At the WC level, tetragonal silver indium ditelluride(110) (I-42d) (slab thickness = 4.5 Å) shows an ionization potential of 5.5 eV.
At the PBE level, orthorhombic RuSeTe(100) (Pmn21) (slab thickness = 9.8 Å) shows an ionization potential of 4.9 eV.
At the HSE06@PBE level, a 2D sheet of PbFCl-type PbFI (2 ML) shows an ionization potential of 6.9 eV.
According to HSE06@PBE, the (11-20) surface of rhombohedral CsGeCl3 (R3m) (3.9 Å film) has an ionization potential of 6.3 eV.
At the PBEsol level, wurtzite mercury(II) selenide(10-10) (slab thickness = 7.5 Å) shows an ionization potential of 5.3 eV. When HgSe (F-43m) is measured, the ionisation energy is 5.8 eV (photoelectric threshold).
At the PBE level, rock-salt sodium bromide(110) (Fm-3m) (slab thickness = 12.5 Å) shows an ionization potential of 6.0 eV.
According to HSE06, trigonal CaMg2Sb2(10-11) (P-3m1) (slab thickness = 10.6 Å) has an ionization potential of 5.3 eV.
At the PBE+D3(BJ) level, a sheet of AlCl3 (C2/m) (2 layers) shows an ionization potential of 7.8 eV.
At the LDA level, orthorhombic HfGeTe4(110) (Cmc21) (slab thickness = 11.5 Å) shows an ionization potential of 5.0 eV.
At the PBE+D3(BJ) level, a 2D sheet of rhombohedral In2TeSe (R3m) (2 ML) shows an ionization potential of 5.2 eV.
According to HSE06, a 2D sheet of stannic selenide has an ionization potential of 6.5 eV.
According to PBEsol+D3, tetragonal GeSiO4(100) (P-421m) (slab thickness = 4.3 Å) has an ionization potential of 8.7 eV.
At the LDA level, a 2D sheet of CrSiTeS2 (remark: not the ground state) shows an ionization potential of 5.7 eV.
According to PBE, the (110) surface of anatase TiO2 (I41/amd) (12.0 Å film) has an ionization potential of 6.7 eV. Experiment gives TiO2 (anatase, I41/amd) an ionisation energy of 7.3 eV (valence band maximum relative to vacuum).
According to optB88-vdW, the neutral v_Te defect (site 2 of 2) in a sheet of MoSeTe (36 atoms per supercell) (remark: doubtful) has an ionization potential of 5.0 eV.
At the HSE06@PBE level, trigonal potassium hexafluoroplatinate(10-10) (P-3m1) (slab thickness = 15.3 Å) shows an ionization potential of 7.4 eV.
At the PBE level, a sheet of W2NbReS8 shows an ionization potential of 5.8 eV.
According to PBE+D3, the (010) surface of Ge2N2O (Cmc21) (5.8 Å film) has an ionization potential of 6.3 eV.
According to HSE06, rhombohedral CsRbH2(11-20) (R-3m) (slab thickness = 10.7 Å) has an ionization potential of 3.6 eV.
According to rSCAN, trigonal Zn2STe(11-20) (P3m1) (slab thickness = 8.1 Å) has an ionization potential of 5.8 eV.
According to r²SCAN, a 2D sheet of trigonal hafnium(IV) oxide (P-3m1) (3 ML) has an ionization potential of 8.2 eV.
At the r²SCAN level, a 2D sheet of Ga2TeSe (remark: doubtful) shows an ionization potential of 5.3 eV.
At the HSE06@PBE level, hexagonal trirubidium antimonide(0001) (slab thickness = 22.3 Å) shows an ionization potential of 2.5 eV. As measured, Rb3Sb (P63/mmc) has an ionisation energy of 2.2 eV (film, effective photoemission threshold of photocathode).
At the PBE level, trigonal diindium trioxide(0001) (P3121) (slab thickness = 4.9 Å) shows an ionization potential of 6.7 eV. When In2O3 (Ia-3) is measured, the ionisation energy is 8.15 eV.
According to PBE, a (110) film of BaS (about 11 Å thick, with Pb for the outermost Ba) has an ionization potential of 5.2 eV.
At the PBEsol level, trigonal InGaNSb(11-20) (P3m1) (slab thickness = 3.9 Å) shows an ionization potential of 5.0 eV.
According to HSE06+D3(BJ), the (110) surface of In2PAs (I-42d) (17.2 Å film) has an ionization potential of 5.4 eV.
According to PBEsol, trigonal SrCdSnH2(11-20) (P3m1) (slab thickness = 14.2 Å) has an ionization potential of 4.1 eV.
According to r²SCAN+D3(BJ), a 2D sheet of monoclinic HfZrS4 (C2/m) (layer number N = 1) has an ionization potential of 6.7 eV.
According to PBE+D3(BJ), a (110) film of GaSb (about 11 Å thick, with Bi for the outermost Sb) has an ionization potential of 4.1 eV.
At the PBE level, rhombohedral Pb2SSe(10-10) (R-3m) (slab thickness = 6.1 Å) shows an ionization potential of 4.2 eV.
According to PBEsol, orthorhombic SnGe2C3(010) (Imm2) (10.0 Å layer with hydrogen surface passivation) has an ionization potential of 4.3 eV.